Calculated properties

r²SCAN+rVV10 run on C₁₂H₁₄Cr₂N₂O₇ (space group P2₁) finished: mean Bader charge on nitrogen atoms = -1.33 e, mean Bader charge on hydrogen atoms = 0.14 e, mean Bader charge on chromium atoms = 2.16 e, mean Bader charge on carbon atoms = 0.21 e, mean Bader charge on oxygen atoms = -0.87 e
DFT-r2SCAN run on YCuW2O8 (space group P-1) finished: mean Bader charge on yttrium atoms = 2.36 e, mean Bader charge on copper atoms = 0.83 e, mean Bader charge on tungsten atoms = 3.08 e, mean Bader charge on oxygen atoms = -1.17 e
DFT-r2SCAN run on TaNi₁₄Sn (space group P4/mmm) finished: mean Bader charge on tantalum atoms = 1.30 e, mean Bader charge on nickel atoms = -0.14 e, mean Bader charge on tin atoms = 0.62 e
r²SCAN+rVV10 run on Ag3TaTe4 (space group P-43m) finished: mean Bader charge on silver atoms = 0.05 e, mean Bader charge on tantalum atoms = 1.40 e, mean Bader charge on tellurium atoms = -0.39 e
r²SCAN+rVV10 run on Ba₄SiAt₄ (space group C2/m) finished: mean Bader charge on barium atoms = 1.32 e, mean Bader charge on silicon atoms = -2.18 e, mean Bader charge on astatine atoms = -0.77 e
DFT-r2SCAN run on SrCa₃Pb₂ (space group Pmc2₁) finished: mean Bader charge on strontium atoms = 1.31 e, mean Bader charge on calcium atoms = 1.31 e, mean Bader charge on lead atoms = -2.62 e
DFT-r2SCAN run on CuGa₂ (space group Fm3̄m) finished: mean Bader charge on copper atoms = -0.49 e, mean Bader charge on gallium atoms = 0.25 e
DFT-r2SCAN run on Ag₂SiS₃ (space group C2/c) finished: mean Bader charge on silver atoms = 0.45 e, mean Bader charge on silicon atoms = 2.58 e, mean Bader charge on sulfur atoms = -1.16 e
DFT-r2SCAN run on Y₂CuZn₇ (space group P4̄m2) finished: mean Bader charge on yttrium atoms = 1.72 e, mean Bader charge on copper atoms = -0.49 e, mean Bader charge on zinc atoms = -0.42 e
DFT-r2SCAN run on Sr₃Ir₄Ga₄ (space group I4̄3m) finished: mean Bader charge on strontium atoms = 1.38 e, mean Bader charge on iridium atoms = -1.18 e, mean Bader charge on gallium atoms = 0.14 e
DFT-r2SCAN run on AgScSnS₃ (space group Pnma) finished: mean Bader charge on silver atoms = 0.36 e, mean Bader charge on scandium atoms = 1.87 e, mean Bader charge on tin atoms = 1.10 e, mean Bader charge on sulfur atoms = -1.11 e
r²SCAN+rVV10 run on HgC₄N₃H₅Cl₂ (space group P2₁/m) finished: mean Bader charge on mercury atoms = 0.95 e, mean Bader charge on carbon atoms = 0.69 e, mean Bader charge on nitrogen atoms = -1.30 e, mean Bader charge on hydrogen atoms = 0.26 e, mean Bader charge on chlorine atoms = -0.56 e
DFT-r2SCAN run on MgPt2In4 (space group R-3m) finished: mean Bader charge on magnesium atoms = 1.49 e, mean Bader charge on platinum atoms = -1.59 e, mean Bader charge on indium atoms = 0.42 e
r²SCAN+rVV10 run on BaSr₂In₂Sb₄ (space group C2/m) finished: mean Bader charge on barium atoms = 1.25 e, mean Bader charge on strontium atoms = 1.44 e, mean Bader charge on indium atoms = 0.30 e, mean Bader charge on antimony atoms = -1.18 e
DFT-r2SCAN run on Nb₂Pt₉Ag (space group P4/mmm) finished: mean Bader charge on niobium atoms = 1.75 e, mean Bader charge on platinum atoms = -0.42 e, mean Bader charge on silver atoms = 0.27 e
r²SCAN+rVV10 run on C₁₄H₈ClCrHgNO₃ (space group P2₁) finished: mean Bader charge on nitrogen atoms = -1.31 e, mean Bader charge on hydrogen atoms = 0.09 e, mean Bader charge on chromium atoms = 1.19 e, mean Bader charge on mercury atoms = 0.72 e, mean Bader charge on carbon atoms = 0.21 e, mean Bader charge on oxygen atoms = -1.24 e
r²SCAN+rVV10 run on Tl₃Au₂Br₇ (space group I4/mmm) finished: mean Bader charge on thallium atoms = 0.75 e, mean Bader charge on gold atoms = 0.42 e, mean Bader charge on bromine atoms = -0.44 e
DFT-r2SCAN run on LiCaN (space group Pnma) finished: mean Bader charge on lithium atoms = 0.84 e, mean Bader charge on calcium atoms = 1.38 e, mean Bader charge on nitrogen atoms = -2.22 e
r²SCAN+rVV10 run on Ba₆AuAs₂P (space group P2₁/c) finished: mean Bader charge on barium atoms = 1.22 e, mean Bader charge on gold atoms = -1.64 e, mean Bader charge on arsenic atoms = -1.90 e, mean Bader charge on phosphorus atoms = -1.90 e
DFT-r2SCAN run on CaAlPO (space group Pmc2₁) finished: mean Bader charge on calcium atoms = 1.51 e, mean Bader charge on aluminum atoms = 2.38 e, mean Bader charge on phosphorus atoms = -2.17 e, mean Bader charge on oxygen atoms = -1.72 e
r²SCAN+U run on ZnMnTi(PO₄)₃ (space group Cc) finished: mean Bader charge on zinc atoms = 1.48 e, mean Bader charge on manganese atoms = 1.98 e, mean Bader charge on titanium atoms = 2.48 e, mean Bader charge on phosphorus atoms = 3.90 e, mean Bader charge on oxygen atoms = -1.47 e
DFT-r2SCAN run on InV₄Se₈ (space group R3̄m) finished: mean Bader charge on indium atoms = 1.22 e, mean Bader charge on vanadium atoms = 1.40 e, mean Bader charge on selenium atoms = -0.85 e
r²SCAN+rVV10 run on Ca₂PtSb (space group P2₁/m) finished: mean Bader charge on calcium atoms = 1.38 e, mean Bader charge on platinum atoms = -1.71 e, mean Bader charge on antimony atoms = -1.06 e
DFT-r2SCAN run on BaSb₂O₆ (space group Fddd) finished: mean Bader charge on barium atoms = 1.70 e, mean Bader charge on antimony atoms = 3.02 e, mean Bader charge on oxygen atoms = -1.29 e
DFT-r2SCAN run on TlCd₂NpO₆ (space group R3) finished: mean Bader charge on thallium atoms = 0.85 e, mean Bader charge on cadmium atoms = 1.35 e, mean Bader charge on neptunium atoms = 2.88 e, mean Bader charge on oxygen atoms = -1.07 e
r²SCAN+U run on MgCoCr₄O₈ (space group I4̄m2) finished: mean Bader charge on magnesium atoms = 1.75 e, mean Bader charge on cobalt atoms = 1.37 e, mean Bader charge on chromium atoms = 1.85 e, mean Bader charge on oxygen atoms = -1.32 e
r²SCAN+U+rVV10 run on K₃NaCr₂Cl₉ (space group P3̄m1) finished: mean Bader charge on potassium atoms = 0.89 e, mean Bader charge on sodium atoms = 0.87 e, mean Bader charge on chromium atoms = 1.55 e, mean Bader charge on chlorine atoms = -0.74 e
r²SCAN+rVV10 run on Na₃TlTh₂Te₆ (space group C2/m) finished: mean Bader charge on sodium atoms = 0.86 e, mean Bader charge on thallium atoms = 0.42 e, mean Bader charge on thorium atoms = 2.04 e, mean Bader charge on tellurium atoms = -1.18 e
r²SCAN+rVV10 run on Ge2SiSe6 (space group C2/c) finished: mean Bader charge on germanium atoms = 1.02 e, mean Bader charge on silicon atoms = 2.18 e, mean Bader charge on selenium atoms = -0.70 e
DFT-r2SCAN run on La₂NiPtN (space group P4/mmm) finished: mean Bader charge on lanthanum atoms = 1.58 e, mean Bader charge on nickel atoms = 0.03 e, mean Bader charge on platinum atoms = -1.61 e, mean Bader charge on nitrogen atoms = -1.57 e
DFT-r2SCAN run on La7AsN5 (space group Cmcm) finished: mean Bader charge on lanthanum atoms = 1.56 e, mean Bader charge on arsenic atoms = -1.75 e, mean Bader charge on nitrogen atoms = -1.83 e
r²SCAN+rVV10 run on C₁₆H₁₂BrN (space group C2) finished: mean Bader charge on carbon atoms = 0.04 e, mean Bader charge on hydrogen atoms = 0.07 e, mean Bader charge on nitrogen atoms = -1.31 e, mean Bader charge on bromine atoms = -0.08 e